Computed values

Q: What does GW (G0W0@PBE) give for ordered Sn0.5Si0.5O2 in Cmmm ((001)-plane biaxial strain: -1%)?
A: The calculated band gap is 4.3 eV.

Task: estimate the DFT (PBE) result for corundum (alumina) ((0001)-plane biaxial strain: -1.2%).
Answer: me* 0.38 m_0